Q: What does r²SCAN+DMFT at 600 K with a fixed double counting give for Ti₇MnFe₁₆Si₈ in I4mm?
A: The relative change in resistivity for a tenfold reduction in the assumed scattering rate is 30 %, the DMFT power factor in the paramagnetic state at 600 K is 2.1 μW/(cm K²) and the electronic contribution to the thermal conductivity of the paramagnetic phase at 600 K (DMFT) is 0.5 W m⁻¹ K⁻¹.

Q: What does PBEsol+DMFT at 600 K with U = 5 eV and a fixed double counting give for CoPt₃ in Cmmm (u: 5.0, double counting: fixed, bands: pbesol, kelvin: 600)?
A: The relative change in resistivity for a tenfold reduction in the assumed scattering rate is 39 %, the DMFT power factor in the paramagnetic state at 600 K is 2.2 μW/(cm K²) and the electronic contribution to the thermal conductivity of the paramagnetic phase at 600 K (DMFT) is 52.0 W m⁻¹ K⁻¹.

Task: estimate the r²SCAN+DMFT at 600 K with a fixed double counting result for Mn₄Fe in P2₁3 (double counting: fixed, bands: r2scan, kelvin: 600).
Answer: relative change in resistivity for a tenfold reduction in the assumed scattering rate 0.00 %, DMFT power factor in the paramagnetic state at 600 K 0.1 μW/(cm K²) and electronic contribution to the thermal conductivity of the paramagnetic phase at 600 K (DMFT) 10.4 W m⁻¹ K⁻¹

Q: What does r²SCAN+DMFT at 600 K with J = 0.85 eV and a fixed double counting give for VPt3 in P63/mmc (j: 0.85, double counting: fixed, bands: r2scan, kelvin: 600)?
A: The relative change in resistivity for a tenfold reduction in the assumed scattering rate is 66 %.

Q: What does r²SCAN+DMFT at 600 K with a fixed double counting give for Na₃Mn₆Ga₂As₆Te₂ in P3̄m1 (double counting: fixed, bands: r2scan, kelvin: 600)?
A: The relative change in resistivity for a tenfold reduction in the assumed scattering rate is 6 %, the DMFT power factor in the paramagnetic state at 600 K is 2.7 μW/(cm K²) and the electronic contribution to the thermal conductivity of the paramagnetic phase at 600 K (DMFT) is 0.9 W m⁻¹ K⁻¹.

Task: estimate the r²SCAN+DMFT at 600 K with U = 7.5 eV, J = 0.82 eV and a fixed double counting result for Mn2NiAl2B2 in Cmmm (u: 7.5, j: 0.82, double counting: fixed, bands: r2scan, kelvin: 600).
Answer: relative change in resistivity for a tenfold reduction in the assumed scattering rate 61 %

Task: estimate the r²SCAN+DMFT at 600 K with a fixed double counting result for LiCoPd₂ in P6̄m2 (double counting: fixed, bands: r2scan, kelvin: 600).
Answer: relative change in resistivity for a tenfold reduction in the assumed scattering rate 24 %, DMFT power factor in the paramagnetic state at 600 K 6.8 μW/(cm K²) and electronic contribution to the thermal conductivity of the paramagnetic phase at 600 K (DMFT) 22.6 W m⁻¹ K⁻¹

Task: estimate the r²SCAN+DMFT at 600 K with a fixed double counting result for Mn₄Al₃Si₅ in P2 (double counting: fixed, bands: r2scan, kelvin: 600).
Answer: relative change in resistivity for a tenfold reduction in the assumed scattering rate 54 %

Task: estimate the r²SCAN+DMFT at 600 K with U = 6.2 eV and J = 0.8 eV result for Bi₄Ru₃IrO₁₄ in R3̄m (u: 6.2, j: 0.8, double counting: following, bands: r2scan, kelvin: 600).
Answer: relative change in resistivity for a tenfold reduction in the assumed scattering rate 9 % and electronic contribution to the thermal conductivity of the paramagnetic phase at 600 K (DMFT) 2.9 W m⁻¹ K⁻¹

Task: estimate the r²SCAN+DMFT at 600 K result for karelianite (vanadium sesquioxide) (double counting: following, bands: r2scan, kelvin: 600).
Answer: relative change in resistivity for a tenfold reduction in the assumed scattering rate 6 % and electronic contribution to the thermal conductivity of the paramagnetic phase at 600 K (DMFT) 3.5 W m⁻¹ K⁻¹

Q: What does r²SCAN+DMFT at 600 K give for NiInO₃ in P6₃/mmc (double counting: following, bands: r2scan, kelvin: 600)?
A: The relative change in resistivity for a tenfold reduction in the assumed scattering rate is 46 %.

Q: What does r²SCAN+DMFT at 600 K with a fixed double counting give for ThMn₃CoP₁₂ in R3̄ (double counting: fixed, bands: r2scan, kelvin: 600)?
A: The relative change in resistivity for a tenfold reduction in the assumed scattering rate is 36 % and the electronic contribution to the thermal conductivity of the paramagnetic phase at 600 K (DMFT) is 4.3 W m⁻¹ K⁻¹.